Computed values

Formula, Space group, Method, Result
CaNi2(PO4)2, No. 148, r2SCAN+U, field gradient Vzz (Ca) 1.13 ×10²¹ V/m²; field gradient's asymmetry (Ca) 0.00; quadrupole coupling size (Ca) 1.12 MHz; highest NQR line (Ca) 0.240 MHz; field gradient Vzz (Ni) 0.167 ×10²¹ V/m²; field gradient's asymmetry (Ni) 0.00
cryolite-type sodium hexafluorochromate(III), -, r2SCAN+U, field gradient Vzz (Cr) -0.41 ×10²¹ V/m²; field gradient's asymmetry (Cr) 0.79; quadrupole coupling size (Cr) 1.48 MHz; highest NQR line (Cr) 0.811 MHz